Calculated properties

Calculations on the N–Si complex (N<sub>Ge</sub>–Si<sub>Ge</sub>) in diamond-cubic germanium (space group #227) (at the measured lattice, charge 0, spin 1/2, about Cs symmetry, nucleus: Ge with 4 Ge at 2.45 Å, 6.16 Å from the atom with the most spin) with r2SCAN on HSE06 geometries (remark: the isotropic part lacks core polarization) yield an isotropic ⁷³Ge hyperfine coupling a of -10.3 MHz and an axial ⁷³Ge hyperfine coupling b (A∥ = a + 2b) of -1.12 MHz.